Calculated properties

RPBE//r2SCAN+rVV10 predicts that the reaction O-Ni(acac)* + H2S → O-Ni(SH)* + Hacac (co-reactant's ligand exchange; following O-H* + Ni(acac)2 → O-Ni(acac)* + Hacac; the grafted Ni is bonded to one O and one OH of the surface) on OH-terminated α-cristobalite SiO2(101), 4.9 single SiOH/nm² (1.63 nm² simulation cell) (remark: not checked against measurements) has an adsorption energy before reaction (negative if bound) of 0.08 eV, a net reaction energy including product desorption, from separated reactants to separated products of 0.12 eV, a best-site reaction energy including product desorption, from separated reactants to separated products (best of the sites found) of 0.04 eV, a reaction energy excluding product desorption (separated reactants to adsorbed products) of 0.11 eV and an E_des (product) of 0.01 eV. rev-vdW-DF2//r2SCAN+rVV10 predicts that the reaction N-H* + GeF4 → N-GeF3* + HF (first ligand exchange) on (0001)-oriented beta-Si3N4 with surface concentrations of 6.0 NH2/nm2 and 6.0 NH/nm2 (computational cell spanning 1.50 nm^2) (remark: not checked against measurements) has a reactant adsorption energy (negative if bound) of -1.35 eV, a reaction energy after byproduct desorption, relative to the separated reactants of -0.36 eV, an energy change on going from infinitely separated reactants to surface-bound products, before any desorb of -0.60 eV and an energy cost of releasing the product molecule from the surface into the gas phase of 0.24 eV. HSE06-D3(BJ)//r2SCAN+rVV10 predicts that the reaction Ge-H* + TiCl4 → Ge-TiCl3* + HCl (ligand exchange on a hydrogen-ended surface) on Ge(111) whose outermost Ge atoms each hold one H (1.25 nm² simulation cell) (remark: not checked against measurements) has an adsorption energy before reaction (negative if bound) of -0.50 eV, a net reaction energy including product desorption, from separated reactants to separated products of 0.51 eV, a reaction energy excluding product desorption (separated reactants to adsorbed products) of 0.29 eV and an E_des (product) of 0.22 eV. r2SCAN+rVV10 predicts that the reaction Co(CO)3(NO) → Co(CO)2(NO)* + CO (neutral ligand's displacement) on hydroxylated monoclinic HfO2(-111), with 2.3 terminal OH and 2.3 bridging OH per nm² (1.31 nm² cell) (remark: not checked against measurements; a more strongly bound state lies off this path) has an adsorption energy before reaction (negative if bound) of -0.85 eV. ωB97M-V//r2SCAN+rVV10 predicts that the reaction OH* + H2O2 → OOH* + H2O (surface group's replacement) on hydroxylated (0001) surface of wurtzite-type ZnO, bearing 5.6 bridging OH groups per square nanometre (1.08 nm² simulation cell) (remark: not checked against measurements; the polar slab has an unscreened field) has an adsorption energy before reaction (negative if bound) of -1.35 eV. r2SCAN+rVV10 gives the reaction Si-H* + LaCp3 → Si-La(C5H5)2* + CpH (ligand exchange on a hydrogen-ended surface) on Si(100)-(2×1), with one H on each dimer atom (1.18 nm² cell) (remark: not checked against measurements) a reactant adsorption energy (negative if bound) of -0.75 eV, a reaction energy after byproduct desorption, relative to the separated reactants of 1.05 eV, a final-state energy with the by-product desorbed, referenced to the isolated reactants (best site found) of 0.79 eV, an energy change on going from infinitely separated reactants to surface-bound products, before any desorb of 0.28 eV and an energy cost of releasing the product molecule from the surface into the gas phase of 0.77 eV.